Calculations on S on O's site next to a vacancy of O in alpha-quartz SiO2 (space group P3221) (charge -1, spin 1/2, about C1 symmetry) with PBEsol on HSE06 geometries (remark: a lower, rearranged state exists) yield a sum of O atomic spin populations of 0.32 electrons, a sum of S atomic spin populations of 0.04 electrons and a sum of Si atomic spin populations of 0.65 electrons.

Calculations on P_Si-v_O in zircon (ZrSiO4) (0 charge state, S = 1/2, symmetry close to Cs) with DD-PBE0 on HSE06 geometries yield a sum of O atomic spin populations of 0.22 electrons, a sum of P atomic spin populations of 0.10 electrons, a sum of Si atomic spin populations of 0.01 electrons and a sum of Zr atomic spin populations of 0.66 electrons.

With DD-PBE0 on HSE06 geometries, we obtain for Si_Y in cubic yttria (q = +2, S = 1/2, 6-fold coordinated Y site with a mean O–Y distance of 2.28 Å, approximate C1 symmetry) a sum of O atomic spin populations of 1.03 electrons, a sum of Si atomic spin populations of 0.00 electrons and a sum of Y atomic spin populations of -0.03 electrons.

Calculations on Os_Zn in wurtzite zinc oxide (space group P6_3mc) (+3 charge state, S = 1/2, symmetry close to Cs) with PBEsol on HSE06 geometries yield a sum of O atomic spin populations of 0.33 electrons, a sum of Os atomic spin populations of 0.62 electrons and a sum of Zn atomic spin populations of 0.05 electrons.